When Ba3HfTi2O9 (P-3m1) is calculated with vdW-DF3-opt2, the mean electron mass is 0.63 m_e. We ran PBEsol on BeCd2Zn5S8 (R3m) and found that its mean electron mass is 0.18 m_e. When Ba2ZrS2Se2 (I4/mmm) is calculated with LDA, the mean electron mass is 0.23 m_e. When Sr2SnSe3 (P-3m1) is calculated with vdW-DF3-opt1, the mean electron mass is 0.24 m_e. We ran r2SCAN on Ti2Pd2GeSi (R3m) and found that its mean electron mass is 1.17 m_e. When Ga5Sb3Se3 (Pmm2) is calculated with r²SCAN-L (remark: doubtful), the mean electron mass is 0.09 m_e. When K2AgSbO4 (I-4) is calculated with PBEsol, the mean electron mass is 0.38 m_e. We ran PBEsol+D3(BJ) on Cs2Hg2Br2ICl3 (Pm) and found that its mean electron mass is 0.47 m_e. We ran LDA on MgBiS2Br (C2/m) and found that its mean electron mass is 0.37 m_e. When RbLiF2 (Cmcm) is calculated with PBEsol, the mean electron mass is 0.53 m_e. When Cs2AsOF5 (I4mm) is calculated with r²SCAN+D3(BJ)-ATM, the mean electron mass is 0.81 m_e. When Ba2HFI2 (P-4m2) is calculated with WC, the mean electron mass is 0.51 m_e. When Sr2CAs2ClBr (Cm) is calculated with PBEsol (remark: doubtful), the mean electron mass is 2.20 m_e. When BiGaO3 (Pmc21) is calculated with PBEsol, the mean electron mass is 0.43 m_e. We ran r2SCAN on AlB4N5 (I-4) and found that its mean electron mass is 0.40 m_e. We ran PBEsol on Pb4SSe2Te (R3m) (remark: doubtful: the gap is so narrow that the bands may be inverted) and found that its mean electron mass is 0.11 m_e. We ran PBEsol on MgZn5O6 (P-3m1) and found that its mean electron mass is 0.21 m_e. We ran WC on Cs2AuF (R-3m) and found that its mean electron mass is 0.42 m_e. When K2PbSeSO8 (R3m) is calculated with r2SCAN (remark: doubtful), the mean electron mass is 0.95 m_e. When Sn3Si5 (I-42m) is calculated with LDA, the mean electron mass is 0.26 m_e. We ran HSE06 on KLiAgVTe4 (I-4) and found that its mean electron mass is 0.49 m_e. When RbNa4CuO2Se (P4/mmm) is calculated with PBEsol, the mean electron mass is 0.56 m_e. When CsSbSTe (R3m) is calculated with GAM, the mean electron mass is 0.18 m_e. When MgHg2Zn2S5 (Imm2) is calculated with PBEsol, the mean electron mass is 0.12 m_e. When Ga4AlP5 (R3m) is calculated with PBEsol, the mean electron mass is 0.38 m_e. When InGa2AsP2 (I-4m2) is calculated with r2SCAN, the mean electron mass is 0.09 m_e. When CdAl4As4Se (R3m) is calculated with LDA, the mean electron mass is 0.10 m_e. When CaCd2ZnTe4 (R3m) is calculated with r²SCAN+SOC, the mean electron mass is 0.13 m_e. We ran r²SCAN+rVV10 on YScIn2N4 (C2/m) (remark: doubtful) and found that its mean electron mass is 0.65 m_e. When Sn2S5 (C2/m) is calculated with r2SCAN, the mean electron mass is 0.49 m_e. When Pb2ZnSe3 (Cc) is calculated with r2SCAN, the mean electron mass is 0.47 m_e. When Sr2OsO6 (P-3) is calculated with PBEsol (remark: doubtful), the mean electron mass is 0.94 m_e.